compound	space group	functional	polycrystalline longitudinal elastic wave velocity vl [km/s]	polycrystalline shear wave velocity [km/s]	ΘD (elastic) [K]	experiment
LiPd2Mn	Fm-3m, No. 225	MACE-MPA-0 (machine-learned potential)	4.293	2.155	296.0	-
PdFeBaP2	F222, No. 22	r2SCAN	4.531	2.517	306.2	-
Ni3Cu	Pmmn	PBEsol	5.832	2.910	442.4	-
Ag3Ni2	I4/mmm, No. 139	PBEsol	4.377	1.988	275.9	-
rock-salt KCl	Fm-3m	SevenNet-0 (machine-learned potential)	3.398	1.863	194.2	longitudinal speed of sound = 3.929 km/s (rock salt, single crystal, 298 K, Hill average of single-crystal elastic constants, ultrasonic pulse), transverse speed of sound = 2.196 km/s (rock salt, single crystal, 298 K, Hill average of single-crystal elastic constants, ultrasonic pulse), Debye temperature = 227 K (from elastic constants at ordinary temperatures)
ZnFe4Ti	F-43m, No. 216	PET-OMat-S (machine-learned potential)	5.958	3.478	495.6	-
ordered Mg0.25Cd0.75Te	P-43m, No. 215	PET-OMat-S (machine-learned potential)	3.192	1.568	159.0	-
GaCsCl3	Fm-3m, No. 225	PBEsol	3.393	1.868	204.9	-
Fe3MoTe4	P-43m, No. 215	MACE-MPA-0 (machine-learned potential)	2.287	1.364	152.8	-
AuNi4Ti	F-43m, No. 216	EAM (force field)	4.742	2.417	342.8	-
Co4FeW3	I4/mmm, No. 139	PBEsol	5.725	3.086	446.8	-
Ta6GeSb	Pm-3	MACE-MPA-0 (machine-learned potential)	4.681	2.283	292.6	-